Calculated properties

With r2SCAN, we obtain for S substituting for O (2-fold site) in PdHgRh2O6 (Cmmm) (1 in 18) (remark: doubtful) an energy of substitution of 1.37 eV.
Calculations on a neutral mercury self-interstitial in CdHg₂S₂Se (C2, No. 5) (24-site supercell) with PBEsol0 yield a theoretical max. energy gap near EF of 1.553 eV and a theoretical energy separation between the highest filled and lowest empty states of 1.553 eV.
Calculations on the (101) AuCu₄ surface (I4/mmm, No. 139) (10.7 Å thick film) with MS0 yield a theoretical band gap of 0.00 eV.
Calculations on BaTeO₄ (P2₁/c, No. 14) with HSE06 yield a theoretical max. energy gap near EF of 4.336 eV and a theoretical energy separation between the highest filled and lowest empty states of 4.336 eV.
Calculations on the (001) AgAl₈ surface (I4/mmm, No. 139) (8.0 Å thick film) with r2SCAN+SOC yield a vacuum work function of 4.47 eV.
With r2SCAN, we obtain for SrAg6F8 (R-3) a theoretical max. energy gap near EF of 1.063 eV and a theoretical energy separation between the highest filled and lowest empty states of 1.063 eV.
With HSE06, we obtain for Hf₂Se₃ (P2₁/m, No. 11) (remark: doubtful: the step to a band edge, which was taken from another method's bands, may not hold here) a theoretical energy separation between the highest filled and lowest empty states of 0.045 eV.
With PBEsol, we obtain for a (100)-cut slab of ZrAu₂Al₂ (roughly 8 angstroms thick) an electronic DOS in a window of about ±0.2 eV centered on the Fermi energy of 0.593 states/eV per atom.